DFT results

Pt(MeCp)Me3 adsorbed on fluorinated wurtzite ZnO(10-10), with 11.9 F per nm², coverage 0.75 per nm², intact by r2SCAN+rVV10 (remark: the surface is metastable, as it has a lower form; a bond of the surface opens) → shortest bond from adsorbate Pt to surface Zn 2.62 Å, largest Δd(Pt-C) on adsorption 0.032 Å, largest adsorption-induced change in C-C bond length 0.023 Å